alpha-Ga2O3, P_{Ga} defect, charge-neutral
functional: r2SCAN + T-matrix
remark: not checked against measurements
lowest resonant phonon-scattering frequency (sharp or broad, from the scattering phase shifts): 4.1 THz

SiH(NMe2)3 adsorbed on bare Pd(111), intact molecule, surface coverage 0.95 nm^-2
functional: rev-vdW-DF2
remark: partly dissociated, with a bond stretched by over 18%; at best metastable, as a reacted form is lower in r2SCAN+rVV10
shortest bond from adsorbate Si to surface Pd: 2.32 Å

SnSe2/Al2Se3 heterobilayer with polar α-In2Se3-type Al2Se3, 1×1 top layer, 1×1 polar bottom layer strained to fit, its intrinsic dipole pointing to SnSe2 above its fourfold side
functional: HSE06 on r2SCAN+rVV10 geometries
remark: not checked against measurements
theoretical band gap: 0.38 eV

ZnO, P_{O} defect, spin magnetic moments of 1 and 0 μB in charge states +4 and +3, respectively
functional: r2SCAN
remark: it has rearranged away from the named sites; one charge is never the lowest (negative U); the same atoms are lower as another defect; an unsure charge correction; one vibration describes it poorly; one charge would lose its carrier to a band; such values missed their lab check
Huang Rhys factor (charge +4, from the geometry of charge +3): 65
effective phonon energy (charge +4, along the +4/+3 configuration coordinate): 11 meV
Huang Rhys factor (charge +3, from the geometry of charge +4): 45
effective phonon energy (charge +3, along the +4/+3 configuration coordinate): 17 meV
emission width at 0 K (electron capture at charge +4): 0.29 eV